r²SCAN gives Be3Mn [#139] a magnetic moment increase Δμ/μ under 1% tensile volumetric strain of 3.25 %.
r²SCAN gives B6LiMoNb [#160] a mean atomic volume of 8.6 Å3/atom.
r²SCAN predicts that Mn5PtRh4 [#166] has a max. atomic moment of 3.92 μ_B, a magnetization of 0.00 T, an abs(P(EF)) of 0.00 % and a lowest energy among non-FM spin configurations, referenced to FM of -24 meV per magnetic atom.
r²SCAN gives VCr3Ni3 [P21/m] a mass per unit volume of 7.75 g/cc, a signed distance to the hull of all other phases (positive above) of 54 meV/atom, a cohesive energy of 4.23 eV atom⁻¹ and a total DOS at the Fermi energy of 0.55 per eV per atom.
r²SCAN gives Lu2RuO6 [P212121] a theoretical energy gap of 0.23 eV.
r²SCAN gives LiScBeP2 [P3m1] a formation energy of -0.98 eV atom⁻¹.
r2SCAN linear response, Monte Carlo predicts that CuHK2Mn2S4 [#39] (transition: Néel) has a linear-response Néel temperature TN of 291 K.
r2SCAN+rVV10 predicts that CuF6Pd2 [#14] has a max. atomic moment of 1.32 μ_B, a magnetization of 0.00 T and a lowest energy among non-FM spin configurations, referenced to FM of -64 meV per magnetic atom.
HSE06 gives Ca(ClO4)2 [P-3] a theoretical energy gap of 8.03 eV.
r2SCAN+rVV10 gives Ag2CdGeTe4 [P-42m] a mass per unit volume of 5.97 g/cc, a signed distance to the hull of all other phases (positive above) of 33 meV/atom, a cohesive energy of 2.86 eV atom⁻¹ and a total DOS at the Fermi energy of 0.13 per eV per atom.
r2SCAN+U gives Mn5O8Zn3 [#217] a stabilisation energy of the lowest-energy order found (collinear or non-collinear) with respect to the candidate's own magnetic order of 12.7 meV per magnetic atom, a non-collinear energy gain ΔE at fixed cell and atomic positions of 14.0 meV per magnetic atom, a relative spin angle θ for the closest neighbors that are not collinear of 119 deg, a noncollinear (NCL) energy gain ΔE vs. the lowest collinear (CL) state of 12.6 meV per magnetic atom, a stabilisation energy of non-coplanar magnetic order with respect to the lowest-energy planar or collinear order of 0.0 meV per magnetic atom and a stabilization energy of the lowest collinear or noncollinear state relative to the ferromagnet of 134 meV per magnetic atom.
r²SCAN gives AgCs3O(10-10) [#194] an ionization potential (IP) of 3.21 eV.